| Compound | Space group | Theory | Result |
|---|---|---|---|
| CuAgZnSiTe4 | I-4 | PET-OMat-S (machine-learned potential) | enthalpy of formation -0.17 eV/atom |
| Cd4Te3Se | Amm2 | r2SCAN | mass per unit volume 5.358 g/cm3; average nearest-neighbor distance ⟨d_NN⟩ 2.750 Å; unit-cell edge length a 4.596 Å; b lattice parameter 11.23 Å; unit-cell edge length c 10.94 Å; average distance from the Cd site to its 4 nearest neighbors 2.801 Å |